Computed values

| compound | case | method | remark | segregation energy from a substitutional site in bulk Ru (negative if bound) [eV] |
|---|---|---|---|---|
| Cl at the (11-21)[1-100] symmetric tilt grain boundary in hcp Ru | substituting for Ru 1.9 Å from the boundary plane, one solute atom per 0.84 nm² | DFT (r2SCAN) | this method missed its lab check | -0.67 |